First-principles data

Compound  Symmetry  Method  Volume [Å³ per atom]
Sr2Pb4(OH)2S5  No. 5  vdW-DF3-opt2  21.5
BaCuScTe3  Cmcm  r2SCAN  29.6